exchange reaction IrHF₅(g) + SiH₄(g) → IrH₂F₄(g) + SiH₃F(g)
functional: ωB97M-V//ωB97X-D3(BJ)
remark: not checked against measurements; a species has a lower, rearranged form; strong spin-orbit coupling is left out
molar reaction enthalpy Δ_rH at T = 298 K: -281.9 kJ mol⁻¹
Gibbs free energy of reaction at 100 °C and 1 bar: -288.2 kJ mol⁻¹
Gibbs free energy of reaction at 200 °C and 1 bar: -290.2 kJ mol⁻¹
Gibbs free energy of reaction at 300 °C and 1 bar: -292.3 kJ mol⁻¹
Gibbs free energy of reaction at 400 °C and 1 bar: -294.4 kJ mol⁻¹

zinc-blende gallium(III) antimonide, Si-on-Sb substitution (Si(Sb)), charge -1, atom: Sb with 4 Ga at 2.65 to 2.69 Å, 4.3 Å from the defect
functional: r2SCAN ΔSCF
remark: such values missed their lab check, which had only other elements; one k-point can split like atoms by about 0.3 eV
binding-energy shift of the Sb 3d photoemission peak from its position in the defect-free material: -0.23 eV
initial-state component of the antimony 3d XPS chemical shift, referenced to the defect-free host: -0.23 eV
final-state term of the Sb 3d CLS (referenced to the defect-free bulk): 0.00 eV

amorphous InGaZnO_x (In/Ga/Zn molar ratio 1/1/2), O atom (bonded to 1 In, 1 Ga and 1 Zn; 2.99 Å from the defect) at an O vacancy holding two H (charge +2; as one H on metal and a hydroxyl; the missing O was bonded to 1 In, 1 Ga and 2 Zn; nearest metals Zn at 2.0 Å, Zn at 2.0 Å, In at 2.2 Å, Ga at 2.4 Å and Zn at 3.4 Å)
functional: LAK on r2SCAN geometries
remark: such values missed their lab check; a learned potential made the glass
nuclear quadrupole coupling constant C_Q of ¹⁷O: 5.46 MHz

gaseous ScCp3, name: tris(cyclopentadienyl)scandium
functional: G0W0@ωB97X-D3(BJ)//ωB97X-D3(BJ)
remark: not checked against measurements
binding energy of occupied level 13, counted from the highest, with levels of like energy grouped: 17.9 eV
binding energy of occupied level 14, counted from the highest, with levels of like energy grouped: 22.0 eV
binding energy of occupied level 15, counted from the highest, with levels of like energy grouped: 22.3 eV
binding energy of occupied level 16, counted from the highest, with levels of like energy grouped: 26.5 eV
binding energy of occupied level 17, counted from the highest, with levels of like energy grouped: 38.0 eV

α-cristobalite SiO₂(101) slab terminated by 4.9 single Si–OH groups per nm² of surface, etch step (*O)3SiF + H2O(g) → (*O)2SiF(OH) + *OH (H2O breaking the Si-O back bond; biaxially strained by +4%), computational cell spanning 1.76 nm² in the surface plane
functional: transition-state theory on HSE06-D3(BJ)//r2SCAN+rVV10
remark: r2SCAN+rVV10 missed its lab check on barriers; a higher saddle may lie on the way; the reference surface relaxed to a lower form
log10(r/s⁻¹) for barrier crossing per vacant site from the gas at 1 Torr and 25 °C: -13.8
log10(r/s⁻¹) for barrier crossing per vacant site from the gas at 1 Torr and 250 °C: -7.0
log10(r/s⁻¹) for barrier crossing per vacant site from the gas at 1 Torr and 600 °C: -3.3
common logarithm of the rate coefficient in s⁻¹ for crossing the barrier from the adsorbed state at 25 °C: -13.6
common logarithm of the rate coefficient in s⁻¹ for crossing the barrier from the adsorbed state at 250 °C: -2.5
common logarithm of the rate coefficient in s⁻¹ for crossing the barrier from the adsorbed state at 600 °C: 3.5

4H-carborundum, C–O complex (C(Si)–O(C)), 4H polytype, charge +1, spin 1/2, on the hexagonal site of C and the quasi-cubic site of Si, about Cs symmetry, nucleus: Si with 4 C at 1.88 to 1.93 Å, 3.04 Å from the atom with the most spin, mean of 2 alike
functional: hybrid DFT (HSE06)
Voronoi spin population of the atom: 0.016 electrons
N_s↑ − N_s↓ in the atom's PAW sphere: 0.003 electrons
site-projected net spin of p character (PAW sphere): 0.005 electrons
d-orbital spin population in the atom's PAW sphere: 0.002 electrons

amorphous GaZnO_x (Ga/Zn = 5/1), Ga atom (bonded to 5 O at 1.85 to 2.25 Å), quenched structure 5, no defects
functional: LAK on r2SCAN geometries
remark: such values missed their lab check; a learned potential made the glass; the sign means little, as η is near 1
nuclear quadrupole coupling constant C_Q of ⁷¹Ga: 20.2 MHz

ordered Hf₀.₅Zr₀.₅O₂ in No. 7, Y–H complex (Y(Zr)–Hᵢ), total magnetic moment 1 μB for q = -1 and 0 μB for q = -2, metastable configuration at q = -1
functional: DD-r2SCAN + one-dimensional multiphonon theory with HSE06 coupling
remark: one charge is never the lowest (negative U); such values missed their lab check badly, and real capture can be far faster
direct non-radiative multiphonon capture cross-section for electrons at 300 K, defect initially in charge state -1: 4e-19 cm²

SiH₄* → SiH₃* + H* on Cl-precovered Ni/Si-terminated NiSi(111) (6.9 Cl/nm²), 1.16 nm² of surface per periodic cell
functional: harmonic transition-state theory on optB88-vdW//rev-vdW-DF2
remark: the same calculation in rev-vdW-DF2 missed its lab check on clean surfaces' barriers; the layer rearranges into a higher form than its reference, and a lower one may exist
300 °C reverse rate constant per site at unit coverages, log10(k/s⁻¹): 8.7

amorphous Zn2SiO4, reaction Si-O + CH3OH → Si-OCH3 + H-O of one molecule with one Si-O bond, at one 1.66 Å bond picked for a low transition state and for a low product, with the attacked Si bonded to 4 O, and the leaving O to 1 Si and 2 Zn at angles of 125° and 130° to the bond
functional: PBE0-D3(BJ) on r2SCAN+rVV10 geometries
remark: a learned potential made the glass; the highest of 2 saddles
calculated HOMO–LUMO gap of the transition-state cell at Γ: 4.85 eV

the reaction Al(N(CH3)2)2(iPr-amd)* → Al(N(CH3)2)2* + iPr-amd* on Al-terminated NiAl(100), iPr-amd: N,N'-diisopropylacetamidinate
functional: harmonic transition-state theory on RPBE//rev-vdW-DF2
log10 k_f(200 °C) in s⁻¹: 8.2
log10 k_f(300 °C) in s⁻¹: 9.1
log10 k_f(400 °C) in s⁻¹: 9.7
300 °C reverse rate constant per site at unit coverages, log10(k/s⁻¹): -6.6
log10 of the probability of reaction per surface impingement from the gas at 300 °C: -15.3

ordered Ga₀.₅Al₀.₅Sb in No. 115, Pd interstitial (Pdᵢ), ordered alloy
functional: DD-RSH-CAM
remark: a lower state may be missing; a further charge may be stable; this method missed its lab check
only stable charge state: 0.00 e

ZrSiO₄ (amorphous), one H2 molecule, at one cell's bottleneck, in a ring of 5 Zr, 2 Si and 7 O atoms, centred 1.37 Å from the nearest atom of the undisturbed glass, closest contact H to O 1.92 Å, at the transition state
functional: r2SCAN+rVV10
remark: a learned potential made the glass; bonds of the glass change
atoms-in-molecules (AIM) net molecular charge: 0.00 e
intramolecular bond length: 0.755 angstrom
Δr_max of the host atoms: 0.92 angstrom
strain energy of the glass network: 0.55 eV

tetragonal (P42/nmc) phase of ZrO₂ doped with Nd on 6.25% of cation sites, with 1.56% of the O sites vacant for charge compensation, lattice-matched to the polar phase's (001) plane under -2% biaxial strain, own minimum-energy orientation, cation disorder from a single Zr₃₀Nd₂O₆₃ SQS
functional: DFT-PBEsol
remark: the same calculation in r2SCAN+rVV10 missed its lab check
ΔE vs. polar Pca21 film: -11.8 meV per formula unit

(CH₃)₂NNH₂ adsorbed on the MeCp-precovered Ir(111) surface (1.9 MeCp/nm²), 1.61 nm² of surface per periodic cell
functional: rev-vdW-DF2
net charge of the adsorbed species by Bader analysis: 0.22 e
adsorption-induced work function change: -0.42 eV
highest harmonic wavenumber of the adsorbate: 3311 cm-1

hydroxylated (111) surface of bixbyite-type Y₂O₃ with a bridging OH coverage of 3.1 nm⁻², surface Y atom (bonded to 6 O, and to O of the adsorbate; 1.2 Å below the adsorbate-free surface's top heavy atom) beside reacted MoO2Cl2 (split into ClMoO2 (on O and Y) and Cl (on Y)), adsorbed at a surface density of 0.52 × 10¹⁴ per cm²
functional: r2SCAN ΔSCF on r2SCAN+rVV10 geometries
remark: its lab check passed, but had no case like this; other products may be lower; less sure for a transition metal in a compound
Y 3d5/2 CLS relative to the substrate component: 0.41 eV
Y 3d5/2 CLS in the initial-state approximation, relative to the substrate peak: 0.39 eV
relaxation contribution to the Y 3d5/2 chemical shift with respect to the substrate peak: 0.02 eV

Sb-doped InGaZnO₄ (R3m, 25% of Zn sites substituted, 3.1×10²¹ cm⁻³), Ga/Zn layered crystal (distinct Ga and Zn layers), neutral dopant superlattice, pristine r2SCAN lattice constants, dopant site symmetry 1, without spin-orbit coupling
functional: HSE06 on r2SCAN geometries
remark: not checked against measurements; the host is distorted throughout the cell; another form is close in energy, and other methods may prefer it
shift of the lowest split CBM level upon doping: -2.343 eV
fraction of conduction-band-edge spectral weight in the lowest of the split levels: 30 %
energy of the second-lowest split conduction-band-edge level in the doped crystal relative to the undoped edge: 0.484 eV
spectral weight of the second-lowest CBM-derived level: 62 %

ZB gallium monoarsenide, Be–S complex (Be(Ga)–S(As)), charge 0, atom: S with 1 Be at 2.29 Å and 3 Ga at 2.47 Å, part of the defect
functional: r2SCAN ΔSCF
remark: such values missed their lab check, which had only other elements; one k-point can split like atoms by about 0.3 eV
S 2p BE shift referenced to the sulfur-on-arsenic defect with charge +1: -0.29 eV
S 2p BE shift due to initial-state effects, relative to the S-on-As defect at q = +1: -0.36 eV
final-state relaxation contribution to the S 2p BE shift (reference: S on the As sublattice at charge +1): 0.07 eV

low-density amorphous InGaZnO₄ (5.24 g/cm³), O atom (bonded to 1 In, 1 Ga and 1 Zn; 2.90 Å from the defect) at interstitial H (charge +1; as a hydroxyl; nearest metals Ga at 2.4 Å, Ga at 2.6 Å, In at 2.8 Å, In at 3.1 Å and Zn at 3.3 Å)
functional: DFT (r2SCAN)
remark: not checked against measurements; a learned potential made the glass; includes a lasting rearrangement of the glass; without the cell's charged background, about 0.2 eV higher per unit of positive charge; with the core hole its sign may differ
initial-state oxygen 1s core-electron binding energy minus its mean value in the film without defects: -0.45 eV
initial-state chemical shift of the O 1s XPS binding energy from the same atom's defect-free value: 0.12 eV

Ru(CO)₄* dissociation into Ru(CO)₃* and CO* on Ru(0001) with 7.9 preadsorbed NH per nm², 1.02 nm² of surface per periodic cell
functional: r2SCAN+rVV10//rev-vdW-DF2
remark: the same calculation in rev-vdW-DF2 missed its lab check on clean surfaces' barriers; a ligand is bound by another atom than usual; the layer rearranges into a higher form than its reference, and a lower one may exist
activation energy from the adsorbed reactant: 0.36 eV

ZB indium monophosphide, Mn-on-In substitution (Mn(In)), most stable configuration of each charge state
functional: DFT (r2SCAN)
V_rel (q = 0): -10.2 Å^3
lowest (most negative or least positive) strain derivative of the formation energy among defect orientations, (001) biaxial tension, q = 0: 26 meV/%
biaxial strain coefficient of the defect formation energy ((001) plane, tensile positive), highest value over all orientations, charge state 0: 67 meV/%
strain sensitivity of the defect formation energy under [110] uniaxial tensile stress, signed minimum over orientations (q = 0): 13 meV/%
maximum ∂E_form/∂ε over orientations, uniaxial tension along [110] with lateral relaxation, charge state 0: 33 meV/%

tetragonal (P42/nmc) Hf0.5Zr0.5O2 with Mg on 6.25% of the cation sites and Ta on 12.5% of the cation sites, stress-free, one quasi-random Hf13Zr13Ta4Mg2O64 cell
functional: DFT (LDA)
remark: the same calculation in r2SCAN+rVV10 missed its lab check; the tetragonal cell is distorted, and is tetragonal only on average
mean static dielectric constant at fixed strain: 40.1
lowest principal low-frequency permittivity at constant strain, electronic plus ionic: 20.4
median principal value of the static relative permittivity tensor, constant strain: 45.6
largest principal static ε_r at constant strain: 54.3

clean Al(110) + 1.1 F/nm², recoil ejection of F from the surface, outermost F atom with 1 F-Al bond to the surface, 6.581 eV recoil along the outward surface normal, 0.90 nm² cell, 0 K, single trajectory
functional: r2SCAN molecular dynamics
remark: the fragment may still share charge with the slab where its flight was stopped
ΔE_pot at 6.87 fs: 1.40 eV
ΔE_pot at 14.92 fs: 2.79 eV
ΔE_pot at 22.86 fs: 3.58 eV
ΔE_pot at 34.17 fs: 4.28 eV
ΔE_pot at 47.46 fs: 4.78 eV
ΔE_pot at 59.46 fs: 5.09 eV

niobium disilicide in No. 180, suspended 0.87 nm diameter [0001]-oriented nanowire, 27 atoms per unit cell, composition Nb₉Si₁₈, T = 300 K, transport along the wire axis
functional: PBEsol on rescaled r2SCAN geometries
remark: not checked against measurements; partly reconstructed from the ideal cut; functionals differ widely on its moments; very sensitive to the Fermi level
ballistic conductance: 1.53 G₀
ballistic conductance per unit cross-sectional area: 0.200 ×10¹⁵ S/m²
Sharvin conductance per unit area relative to the bulk value: 0.568
relative conductivity σ/σ_bulk (constant-τ approximation, same τ for both): 0.142